{"formula": "Cd2SeS", "sg": "Pmn21", "case": "+1.5% biaxial strain in the (001) plane", "xc": "r²SCAN", "hole mass (harmonic mean over directions) [m_e]": 0.325, "energy relative to the unstrained cell [meV/atom]": 1.611, "mean in-plane stress, positive in tension [GPa]": 0.632}
{"formula": "Sn3CuO4", "sg": "P4mm", "xc": "rev-vdW-DF2", "volume [Å³ per atom]": 16.7}
{"formula": "Sn2GeTe3", "sg": "P-3m1", "case": "-1% biaxial strain in the (11-20) plane", "xc": "PET-MAD-S 1.6 (machine-learned potential)", "volume [Å³ per atom]": 30.1}
{"formula": "SbTe", "sg": "P63/mmc", "xc": "MS2", "remark": "doubtful: it includes the strain energy of another functional's geometry", "energy relative to the P-3m1 structure [meV/atom]": 345.8}
{"formula": "InPdAu2", "sg": "Pmmm", "xc": "PET-OMat-S (machine-learned potential)", "remark": "without LO-TO splitting", "highest zone-center phonon frequency [cm⁻¹]": 147}
{"formula": "Ru3Sb", "sg": "Pmmn", "xc": "SCAN", "calculated band gap [eV]": 0.00}
{"formula": "SrPbRu2O6", "sg": "P4/mmm", "xc": "SevenNet-0 (machine-learned potential)", "elastic constant C44 [GPa]": 50.76, "Poisson's ratio (Hill average)": 0.384, "longitudinal speed of sound in a polycrystal [km/s]": 5.183, "transverse speed of sound in a polycrystal [km/s]": 2.253, "elastic Debye temperature [K]": 324.6}
{"formula": "wolframite-type WFeO4", "case": "+1% uniaxial strain along [001]", "xc": "PBEsol", "net magnetic moment [μB per atom]": 0.67}
{"formula": "ScGa5N6", "sg": "R3", "case": "on the lattice of Ga5AlN6", "xc": "r²SCAN", "mean electron effective mass [electron masses]": 0.24}
{"formula": "AlInCu2O4", "sg": "Imm2", "xc": "LDA+U", "hole mass (harmonic mean over directions) [m_e]": 2.707}
{"formula": "AlRuLa2O6", "sg": "P4/mmm", "xc": "PBEsol", "density of states within about 0.2 eV of the Fermi level [states/eV per atom]": 0.286}
{"formula": "In5P2As3", "sg": "R3m", "case": "+1.5% biaxial strain in the (11-20) plane", "xc": "GFN1-xTB (tight binding)", "energy relative to the unstrained cell [meV/atom]": 3.274, "mean in-plane stress, positive in tension [GPa]": 1.296}